formula & space group & functional & remark & formation energy per atom [eV per atom] & measured \\
\hline
Hf$_2$S$_4$Br$_3$Cl & P1, #1 & rev-vdW-DF2 & doubtful: it includes the strain energy of another functional's geometry & -1.43 & - \\
Cs$_2$RbGaF$_6$ & R-3, #148 & r2SCAN & doubtful & -3.07 & - \\
Zr6CB5 & P4/mmm & WC & doubtful: it includes the strain energy of another functional's geometry & -0.49 & - \\
SnSi7Ge2 & Cm & r2SCAN-L & doubtful: it includes the strain energy of another functional's geometry & 0.06 & - \\
Ag$_2$ZnIn & Cmmm, #65 & r2SCAN & - & 0.04 & - \\
CaWO4 & P2/c & r2SCAN & - & -2.84 & CaWO4 (I41/a): formation enthalpy = -392.5 kcal/mol (298 K) \\
Cr$_2$MoIr$_6$Zn$_3$ & Cmmm, #65 & MACE-MPA-0 (machine-learned potential) & - & -0.23 & - \\
B$_4$Se$_4$ClF$_3$ & Amm2, #38 & SevenNet-l3i5+D3(BJ) (machine-learned potential) & - & -0.98 & - \\
Sc$_2$HfO$_5$ & C2/c, #15 & r2SCAN+D3(BJ)-ATM & doubtful: it includes the strain energy of another functional's geometry & -3.83 & - \\
In$_3$V$_2$NiSe$_6$ & P-62m, #189 & HSE06 & - & -0.52 & - \\
ScInGaAl & Pmmm & PBEsol & - & -0.42 & - \\
CdHfZn$_4$ & P6/mmm, #191 & rMS-RPBEl & doubtful: it includes the strain energy of another functional's geometry & -0.15 & - \\
CaZnSn & P4/nmm, #129 & r2SCAN & - & -0.54 & - \\
PbGeAs$_2$ & I-42d, #122 & optB86b-vdW & doubtful: it includes the strain energy of another functional's geometry & 0.12 & - \\
Ca$_2$Ga$_2$In & Immm, #71 & PBEsol & - & -0.45 & - \\
ordered Hf$_{0.5}$Zr$_{1.5}$Sb & P1, #1 & MACE-MPA-0 (machine-learned potential) & - & -0.59 & - \\